C₂N₂Nb₃Ta (No. 187) by MS1 → mean density of states in a window of roughly ±0.2 eV centred on EF 0.395 states/eV per atom
AsRhSr (No. 194) by DFT (r2SCAN) → mean density of states in a window of roughly ±0.2 eV centred on EF 0.906 states/eV per atom, intraband plasma frequency ωp (isotropic average) 5.199 eV, ωp (basal plane) 6.249 eV, c-axis unscreened plasma energy 1.732 eV, ⟨ρλ⟩ (orientational average) 9.642 10⁻¹⁶ Ω m², ρ0λ within the basal plane 6.798 10⁻¹⁶ Ω m²
C₃GeNb₃Sn (No. 25), +1% biaxial strain in the (001) plane by r²SCAN+rVV10 → mean density of states in a window of roughly ±0.2 eV centred on EF 0.465 states/eV per atom, E_strain 1.270 meV per atom, average of the two in-plane principal stresses (tension taken as positive) 1.227 GPa
GePd₃Si₂Ti₃ (No. 189) by DFT (r2SCAN) → mean density of states in a window of roughly ±0.2 eV centred on EF 0.508 states/eV per atom